Computed values

Interstitial Zn in zinc-blende GaP [F-43m] (charge +2) was studied in DFT (r2SCAN), where its radial distance R of the 4 nearest P atoms from Zn equals 2.40 angstrom, its Zn–P stretching force constant for the 4 nearest P neighbors equals 3.6 eV/Å², its radial distance R of the 6 nearest Ga atoms from Zn equals 2.85 angstrom and its Zn–Ga stretching force constant for the 6 nearest Ga neighbors equals 1.8 eV/Å².